Calculated properties

[rev-vdW-DF2] rhombohedral Ta3MoS7Se in R3m, rhombohedral: density of states N(E) averaged over approximately EF ± 0.4 eV = 0.523 states/eV per atom
[MS-PBEl] orthorhombic YB2C in Pbam, orthorhombic: density of states N(E) averaged over approximately EF ± 0.4 eV = 0.195 states/eV per atom
[r²SCAN] NiB4 in R-3m, N substituting for B (7-fold site), 1 in 52: density of states N(E) averaged over approximately EF ± 0.4 eV = 0.157 states/eV per atom
[r2SCAN+SOC] cubic Nb6PtGe in Pm-3, cubic, neutral missing Pt atom (v_Pt), 32 atoms/cell: density of states N(E) averaged over approximately EF ± 0.4 eV = 1.090 states/eV per atom
[vdW-DF-cx] tetragonal Nb5Si3 in I4/mcm, tetragonal, Sc dopant on a Nb site (Sc_Nb) (site 3 of 3), doped with 10% scandium: density of states N(E) averaged over approximately EF ± 0.4 eV = 0.402 states/eV per atom
[HSE06] cubic Ca2AuGa in Fm-3m, cubic: density of states N(E) averaged over approximately EF ± 0.4 eV = 0.483 states/eV per atom
[HSE06] δ-Pd2Al3 in P-3m1, Ge substituting for Pd, 3.57% Ge: density of states N(E) averaged over approximately EF ± 0.4 eV = 0.178 states/eV per atom
[MVS] cubic MnCo2 in Fd-3m, cubic, Fe dopant on a Mn site (Fe_Mn), substitution level 1/8: density of states N(E) averaged over approximately EF ± 0.4 eV = 0.807 states/eV per atom, spin polarization near the Fermi level = -66.41 %, total spin magnetic moment of the cell = 57.98 μ_B, largest local magnetic moment (spin contribution) = 3.630 μ_B
[GGA-PBEsol] tetragonal Mg2NbIn in P4/mmm, tetragonal: density of states N(E) averaged over approximately EF ± 0.4 eV = 0.417 states/eV per atom
[HSE06] Co3N in P6322 (remark: doubtful: the cell isn't fully relaxed): density of states N(E) averaged over approximately EF ± 0.4 eV = 0.206 states/eV per atom, spin polarization near the Fermi level = -70.35 %, largest local magnetic moment (spin contribution) = 2.109 μ_B
[HSE06] hexagonal HfCuZn in P-6m2, hexagonal, neutral Zn-on-Cu antisite (Zn_Cu), 36 atoms/cell: density of states N(E) averaged over approximately EF ± 0.4 eV = 0.596 states/eV per atom
[TM] Fe6B2Si in Immm: density of states N(E) averaged over approximately EF ± 0.4 eV = 0.809 states/eV per atom, spin polarization near the Fermi level = -25.14 %, largest local magnetic moment (spin contribution) = 1.902 μ_B
[r²SCAN] HfNiSi2 in P4/nmm, Pt substituting for Ni, 1 in 8: density of states N(E) averaged over approximately EF ± 0.4 eV = 0.560 states/eV per atom
[HSE06] cubic Ti6Ir7Al16 in Fm-3m, cubic: density of states N(E) averaged over approximately EF ± 0.4 eV = 0.411 states/eV per atom
[r²SCAN] monoclinic PdNb2S2Se4 in C2/m, monoclinic, neutral missing Se atom (v_Se) (next to 2 Nb and 1 Pd), 27 atoms/cell: density of states N(E) averaged over approximately EF ± 0.4 eV = 0.331 states/eV per atom
[r2SCAN+D3(BJ)-ATM] 1T-PtSe2, neutral N interstitial (N_i), 27 atoms/cell: density of states N(E) averaged over approximately EF ± 0.4 eV = 0.218 states/eV per atom